First-principles data

| crystal | symmetry | case | functional | remark | result |
|---|---|---|---|---|---|
| gas-phase oxidative addition MoHCp(CO)2 + HI → MoH2CpI(CO)2 | - | - | ωB97X-D3(BJ) | - | Hirshfeld charge of the molybdenum atom in the product 0.32 e |
| Ge(110) with one F bonded to every outermost Ge atom | - | etch step (*Ge)GeF3 + F(g) → *Ge• + GeF4(g) (F• breaking the last Ge-Ge back bond; once the site has reacted with 2 F2), in-plane supercell area: 1.36 nm2 | HSE06-D3(BJ)//r²SCAN+rVV10 | this method missed its lab check on barriers; no saddle was found; other bonds change too; semilocal DFT tends to lower or remove radicals' barriers | maximum energy climb along the path through desorption, from any state to a later one 0.44 eV |
| bare zinc-blende ZnS(110) | - | etch step CH3F(g) → CH3 (on 1 S) + F (on 1 Zn) (CH3F breaking its C-F bond), 1.22 nm² cell | r²SCAN+rVV10 | - | F-C separation at the saddle point (bond broken in the reaction) 1.92 Å; ν_imag of the transition state (lower bound) 464 cm^-1 |
| gas-phase dissociative ionization e⁻ + BMe2Ph → BMe2⁺ + Ph + 2 e⁻ | - | - | ωB97M-V//ωB97X-D3(BJ) | not checked against measurements | thermodynamic energy threshold E_thr at 0 K 10.91 eV |
| tantalum(III) nitride (TaN) | #189 | Ir_N | r2SCAN meta-GGA | - | QTAIM atomic charge q(Ir) -1.51 e; μ(Ir) 0 μ_B; trace of the relaxation volume tensor 16.8 Å^3; shortest iridium-tantalum distance 2.29 Å; shortest iridium-nitrogen distance 2.82 Å |
| otherwise H-covered Si(001)-2×1 | - | band of the umbrella of SiH3 bonded to Si (one mode per cell) at the reacting site after the step SiH3CH3(g) → SiH3* + CH3* (at the two atoms of one dimer (bare Si and bare Si)), 2.4 nm² cell | DFT (PBEsol) | not checked against measurements; the product may have lower forms | IR intensity per cell from the dynamic dipole normal to the surface 96 km/mol |
| homogeneous gas reaction MoBr4 + SiF2 → Mo(SiBrF2)Br3 (bond insertion) | - | - | transition-state theory with Eckart tunneling on PBE0-D3(BJ)//ωB97X-D3(BJ) | the same calculation in ωB97M-V missed its lab check on rates; in ωB97M-V at 300 °C it's limited by collisions, so only an upper bound; a lower saddle may exist; overstated, as the saddle lies below the reactants; may be far slower at low pressure | log10 k_HPL at 100 °C (k in cm³/molecule/s) -9.5; log10 k_HPL at 200 °C (k in cm³/molecule/s) -9.5; log10 k_HPL at 300 °C (k in cm³/molecule/s) -9.4; log10 k_HPL at 400 °C (k in cm³/molecule/s) -9.4 |
| interstitial O near the interface of amorphous HfO2 on amorphous SiO2 | - | 4.0 Å into the amorphous SiO2 from interface 1, bonded to 2 O at charge +2, bonded to 3 Hf at charge -2, Fermi level at the VBM of amorphous HfO2, against O2 molecules | HISS | one site in one model; the defect moves or rebonds away from this site; not converged with the cell's size; its depth differs with its charge; not checked against measurements | E_f (q = -2) 5.70 eV |
| reaction Ru(PF3)* → Ru* + PF3* on Ru(0001) precovered with 5.9 CO per nm² | - | periodic surface cell of 1.02 square nanometres | RPBE//rev-vdW-DF2 | this method puts whole depositions too far uphill; a bond is so stretched that an adsorbate may be little more than its pieces; a ligand is bound by another atom than usual | ΔE of reaction with adsorbates at infinite separation -0.49 eV |
| m-zirconium(IV) oxide | - | (Ga_Zr + Ga_Zr) complex, charge -1, spin 1/2, about C1 symmetry, nucleus: Zr with 7 O at 2.03 to 2.29 Å, 2.2 Å from the atom with the most spin | PBEsol on HSE06 geometries | this charge is never the stable one; the isotropic part is numerically unsure by about 3 MHz; the isotropic part lacks core polarization | isotropic component of the ⁹¹Zr hyperfine tensor 1.03 MHz |
| cobalt monoaluminide (CoAl) | #221 | relaxed (110)[001] shear, constant hydrostatic P = 8 GPa, stress and strain measured from the pressurized state | RPBE | not checked against measurements | theoretical strength in shear τ_th (first local maximum of the Cauchy stress) 23.6 GPa; engineering shear strain at peak shear stress 28 % |
| monoclinic hafnium(IV) oxide | #14 | (W_Hf + Ba_Hf) complex, q = 0 | r2SCAN meta-GGA | such values missed their lab check, which had only other elements | Hf 4f binding energy shift relative to defect-free bulk in the initial-state approximation (single atom 4.4 Å from the defect centre) 0.05 eV |
| wurtzite AlN | P63mc | Be on Al's site next to Sc on Al's site, charge 0, C1 symmetry | HSE06 at r²SCAN's lattice | - | mean Be–N distance (defect Be to 3 N neighbours) 1.704 Å |
| tetragonal rutile tin(IV) oxide | - | Cr_Sn, charge +1, spin 1/2, about D2h symmetry, nucleus: Cr with 6 O at 1.89 to 1.90 Å, part of the defect and with the most spin | r²SCAN on HSE06 geometries | transition-metal guests' couplings missed their lab check; the ground state is unsure; the orbital term is left out, and may be large; in a test radical the isotropic part was over 25% off the all-electron value | ⁵³Cr dipolar hyperfine coupling A_dip (A∥ = A_iso + 2A_dip) 22.7 MHz |
| O vacancy with added H near the interface of orthorhombic Hf0.5Zr0.5O2(100) on amorphous SiO2 | - | offset 3.0 Å from interface no. 1 toward the interior of the orthorhombic Hf0.5Zr0.5O2 | r2SCAN meta-GGA | one site in one model; a nearby site is lower; a lower state of another sort isn't counted; the passivant doesn't stay bonded at the defect; its depth differs with its charge; not checked against measurements | binding energy (positive if bound) relative to a free H atom (Fermi level at the VBM of orthorhombic Hf0.5Zr0.5O2) 4.63 eV |
| the reaction CHCHCHCCH* + O* → CHCCHCHC* + OH* on Cu(111) | - | - | rev-vdW-DF2 | this method missed its lab check | barrier height from the separately adsorbed reactants 0.98 eV |